Simulation summary

r2SCAN run on CrPd5Au2 (I4/mmm) finished: shear modulus G = 51.9 GPa, elastic modulus (E) = 141 GPa, Poisson's ratio = 0.36, theoretical density = 13.1 g/cc, inverse volume compressibility = 170 GPa, A_U = 1.1
r2SCAN run on MgAl7 (Fm-3m) finished: shear modulus G = 46.8 GPa, elastic modulus (E) = 118 GPa, Poisson's ratio = 0.26, theoretical density = 2.67 g/cc, inverse volume compressibility = 83.6 GPa, A_U = 0.06
r2SCAN+U+rVV10 run on Rb2VBr2Cl4 (I4/mmm) finished: shear modulus G = 7.9 GPa, elastic modulus (E) = 20.7 GPa, Poisson's ratio = 0.31, theoretical density = 3.47 g/cc, inverse volume compressibility = 18.2 GPa, A_U = 2.5
r2SCAN run on La2IrSn3 (Cm) finished: shear modulus G = 27.1 GPa, elastic modulus (E) = 72.2 GPa, Poisson's ratio = 0.33, theoretical density = 8.62 g/cc, inverse volume compressibility = 69.2 GPa, A_U = 0.95